Calculated properties

[HSE06] monoclinic BeCd2MgTe4 (010) surface (Cm, monoclinic), 6.6-Å-thick slab: surface energy per unit area = 0.3 J/m^2
[PBEsol] W3MoC4 (Imm2), (100) surface, 4.3 Å film: surface energy per unit area = 4.1 J/m^2
[r²SCAN] orthorhombic In3ScZr2 (010) surface (Cmmm, orthorhombic), 13.3-Å-thick slab: surface energy per unit area = 1.4 J/m^2
[SG4] tetragonal AuPSr (100) surface (I41md, tetragonal), 10.7-Å-thick slab (remark: doubtful: it includes the strain energy of another functional's geometry): surface energy per unit area = 0.9 J/m^2
[MACE-MPA-0 (machine-learned potential)] orthorhombic RuTa6W5 (001) surface (Immm, orthorhombic), 13.6-Å-thick slab: surface energy per unit area = 3.0 J/m^2
[Stillinger-Weber (force field)] orthorhombic Cd2STe (100) surface (Pmn21, orthorhombic), 10.9-Å-thick slab: surface energy per unit area = 0.7 J/m^2
[PBEsol] tetragonal LiN2U (001) surface (I41/amd, tetragonal), 8.3-Å-thick slab: surface energy per unit area = 1.0 J/m^2
[PBEsol] orthorhombic HIOSr (110) surface (Pnma, orthorhombic), 9.2-Å-thick slab: surface energy per unit area = 0.4 J/m^2
[HSE06] tetragonal LaMg2Pd2 (100) surface (I4/mmm, tetragonal), 4.1-Å-thick slab (remark: doubtful: it includes the strain energy of another functional's geometry): surface energy per unit area = 1.0 J/m^2
[r²SCAN] cubic AlCoLiTa (110) surface (F-43m, cubic), 8.3-Å-thick slab: surface energy per unit area = 2.3 J/m^2
[PET-OMat-S (machine-learned potential)] hexagonal Ga5RhZr3 (10-10) surface (P-62m, hexagonal), 11.4-Å-thick slab: surface energy per unit area = 1.4 J/m^2
[r²SCAN] V4ZnC2S (P-6m2), (11-20) surface, 7.5 Å film: surface energy per unit area = 2.3 J/m^2
[PBEsol] orthorhombic RhY6Zn5 (010) surface (Cmmm, orthorhombic), 7.4-Å-thick slab: surface energy per unit area = 1.2 J/m^2
[HSE06] tetragonal MoTa (110) surface (I4/mmm, tetragonal), 8.0-Å-thick slab (remark: doubtful: it includes the strain energy of another functional's geometry): surface energy per unit area = 3.5 J/m^2
[HSE06] ScSbTe (Pnma), (010) surface, 8.1 Å film (remark: doubtful: it includes the strain energy of another functional's geometry): surface energy per unit area = 0.7 J/m^2
[MEAM (force field)] monoclinic Fe2Mn5 (110) surface (C2/c, monoclinic), 7.9-Å-thick slab: surface energy per unit area = 1.8 J/m^2
[PBEsol] Rh2MoO6 (P42/mnm), (001) surface, 18.0 Å film: surface energy per unit area = 1.6 J/m^2
[PET-MAD-S 1.6 (machine-learned potential)] rhombohedral AgPt4 (10-11) surface (R-3m, rhombohedral), 9.5-Å-thick slab: surface energy per unit area = 1.7 J/m^2
[HISS+SOC] rhombohedral As2Sn2Sr (11-20) surface (R-3m, rhombohedral), 8.4-Å-thick slab (remark: doubtful: it includes the strain energy of another functional's geometry): surface energy per unit area = 0.5 J/m^2
[optPBE-vdW] monoclinic FeSc4Te (001) surface (C2/c, monoclinic), 5.1-Å-thick slab (remark: doubtful: it includes the strain energy of another functional's geometry): surface energy per unit area = 1.1 J/m^2
[LDA+SOC] tetragonal Cd4FeOSe4 (100) surface (I-4, tetragonal), 4.5-Å-thick slab (remark: doubtful: it includes the strain energy of another functional's geometry): surface energy per unit area = 0.6 J/m^2
[PBEsol+D3(BJ)] monoclinic As2Be (001) surface (P21/c, monoclinic), 11.0-Å-thick slab (remark: doubtful: it includes the strain energy of another functional's geometry): surface energy per unit area = 1.3 J/m^2
[HSE06] Ca2Ni3O8 (C2/m), (110) surface, 5.0 Å film: surface energy per unit area = 1.1 J/m^2
[PBEsol] Pb4S3Se (P21/m), (010) surface, 4.2 Å film: surface energy per unit area = 0.3 J/m^2
[PET-OMAD-S (machine-learned potential)] orthorhombic AlAu2Pd3 (010) surface (Cmmm, orthorhombic), 6.2-Å-thick slab: surface energy per unit area = 1.6 J/m^2
[sX-LDA] monoclinic CN2Na2 (100) surface (C2/m, monoclinic), 9.5-Å-thick slab (remark: doubtful: it includes the strain energy of another functional's geometry): surface energy per unit area = 0.7 J/m^2
[r²SCAN] rhombohedral AsNaTe2Zr2 (11-20) surface (R-3m, rhombohedral), 7.9-Å-thick slab: surface energy per unit area = 0.8 J/m^2
[WC] L12 Pt3Sn (Pm-3m), (111) surface, 4.6 Å film (remark: doubtful: it includes the strain energy of another functional's geometry): surface energy per unit area = 1.5 J/m^2
[PBEsol] rhombohedral CCr2Zn (11-20) surface (R-3m, rhombohedral), 5.6-Å-thick slab: surface energy per unit area = 2.8 J/m^2
[PET-OMAD-S (machine-learned potential)] orthorhombic AsCuSe2 (100) surface (Pna21, orthorhombic), 3.8-Å-thick slab: surface energy per unit area = 0.1 J/m^2
[PET-OMat-S (machine-learned potential)] tetragonal Au8Ge (110) surface (I4/mmm, tetragonal), 6.2-Å-thick slab: surface energy per unit area = 0.8 J/m^2
[PBEsol] hexagonal LaO3Sc (11-20) surface (P-6m2, hexagonal), 8.9-Å-thick slab: surface energy per unit area = 1.7 J/m^2